According to r²SCAN+rVV10, W(NtBu)2(NMe2)2 adsorbed on bare Cu2O(111) (coverage 0.81 per nm², intact) has a shortest bond from adsorbate W to surface O of 2.12 Å, a shortest bond from adsorbate N to surface Cu of 1.93 Å, a largest change in W-N bond length on adsorption of 0.253 Å, a largest change in C-N bond length on adsorption of 0.033 Å and a largest change in C-H bond length on adsorption of 0.012 Å.